Formula	Space group	Method	Result
Cd1 Mg2 O3	P-3m1	r2SCAN	elastic shear modulus 90.2 GPa; modulus of elasticity 227 GPa; Poisson's ratio ν 0.26; density 5.49 g cm⁻³; K 158 GPa; universal anisotropy 0.13
NaCu2CoF6	P1	r2SCAN+U	formation energy per atom -2.07 eV per atom
Se2 Y3	R-3m	r2SCAN+rVV10	formation energy per atom -1.64 eV per atom
Mg1 Pd5 Si2	Immm	r2SCAN	unscreened intraband plasma energy 4.31 eV; minimum unscreened plasma energy over polarizations 3.65 eV; lowest volume plasmon energy Ep 16.14 eV; −ε′/ε″ (633 nm) 0.24; solar absorptance αs (opaque) 38 %; fraction of daylight transmitted by a 10-nm-thick film 25 %
Ba1 Na2 Sn2 Sr2	R-3m	r2SCAN	shortest Na–Sn distance 3.20 angstrom; shortest Sr–Sn distance 3.48 angstrom; shortest Na–Ba distance 3.75 angstrom
Ba1 P1 Sb2	C2/m	r2SCAN	electronic band gap at the r2SCAN level without SOC 0.08 eV
Cr4 Nb1 Zr1	F-43m	r2SCAN	elastic shear modulus 72.1 GPa; modulus of elasticity 195 GPa; Poisson's ratio ν 0.35; density 7.57 g cm⁻³; K 216 GPa; universal anisotropy 0.07
Bi2 Ga1 Y5	Pnma	r2SCAN+rVV10	Fermi-level DOS projected onto Y 4d orbitals (per eV per Y atom) 0.58; Fermi-level DOS projected onto Ga 4s orbitals (per eV per Ga atom) 0.015; Fermi-level DOS projected onto Ga 4p orbitals (per eV per Ga atom) 0.15; Fermi-level DOS projected onto Bi 6s orbitals (per eV per Bi atom) 0.004; Fermi-level DOS projected onto Bi 6p orbitals (per eV per Bi atom) 0.043